DFT results

Al₂As₂Ga₂PSb (space group #3)
functional: HSE06+D3(BJ)-ATM
theoretical band gap: 1.08 eV